HISS gives an O vacancy near the interface of amorphous Y2O3 on amorphous SiO2 (0.7 Å into the amorphous Y2O3 from interface 1, total charge 0, reaction: the O vacancy + H2 → 2 H on its cations) (remark: one path at one site in one model; the H2 is bound to the site; not checked against measurements) an energy of the initial state relative to the neutral site alone and H2 in the gas of 0.89 eV, an energy of the transition state relative to the neutral site alone and H2 in the gas of 0.99 eV and an energy of the final state relative to the neutral site alone and H2 in the gas of -0.51 eV.